Task: estimate the r2SCAN+rVV10 with HSE06 band edges result for a film of MgO(100) on Sr3SiO5(101).
Answer: valence-band edge of MgO above that of Sr3SiO5 -0.293 eV and conduction-band edge of MgO above that of Sr3SiO5 0.788 eV

Q: What does DFT (r2SCAN) give for the (111) surface of Th6In2O [Fm-3m]?
A: The surface energy per unit area is 0.89 J m⁻².

Q: What does r2SCAN+rVV10 with HSE06 band edges give for Fm-3m SrF2(110) on Pna21 ZnCl2(010)?
A: The valence-band edge of SrF2 above that of ZnCl2 is -1.58 eV and the conduction-band edge of SrF2 above that of ZnCl2 is 1.92 eV.

Task: estimate the r2SCAN+rVV10 result for TlSe [Fm-3m].
Answer: magnetic moment 0.00 μB/atom

Task: estimate the r2SCAN+rVV10 with HSE06 band edges result for a film of PbS(110) on cubic CdS(110), fit 2.
Answer: valence-band edge of PbS above that of CdS 1.43 eV and conduction-band edge of PbS above that of CdS -0.232 eV

Task: estimate the r2SCAN with HSE06 band edges result for the BaGa/a-SiO2 interface (remark: a learned potential made the glass; doubtful).
Answer: hole Schottky barrier 6.56 eV

Q: What does r2SCAN+rVV10 with HSE06 band edges give for the ZrRh3(110)/ScAl3N4(010) [wurtzite (11-20)] interface (remark: this method failed a lab check: a barrier's change between two metals on one substrate)?
A: The electron Schottky barrier is 2.57 eV and the hole Schottky barrier is 2.47 eV.

Task: estimate the DFT (r2SCAN) result for NbHfS [Pnma] (remark: the crystal is unstable).
Answer: energy liberated by reaction with solid Al 2.36 eV per Al atom